Computed values

r2SCAN gives a CaZrSb₂(01-11) slab (space group P-3m1) a surface energy of 0.8 J/m2.

r2SCAN+rVV10 gives LiGdHg₁₀Se₄S₈ (space group P1) a shear modulus of 11 GPa and a Young's modulus of 30 GPa.

G0W0 with spin-orbit coupling gives AgInSnSe₂S₂ (space group Imma) a computed band gap of 1.1 eV.

r2SCAN gives ZrVSi (space group I4/mmm) a bulk modulus of 143 GPa.